Computed values

- AlGa (space group P4/mmm), at 6 GPa: rVV10 (remark: doubtful) density of states within about 0.2 eV of the Fermi energy 0.367 states/eV per atom